Simulation summary

Mo3Sc(10-10) [P3m1, no. 156] by r²SCAN -> E_surf 2.3 J m-2